AM05 predicts that a neutral He interstitial in BaRhO6I (space group P312) (27-atom cell) has a calculated largest gap near EF of 1.520 eV and a calculated gap between the highest occupied and lowest unoccupied levels of 1.520 eV.
hybrid DFT (HSE06) gives KNaNb2O6 (space group Pm) a calculated largest gap near EF of 3.366 eV and a calculated gap between the highest occupied and lowest unoccupied levels of 3.366 eV.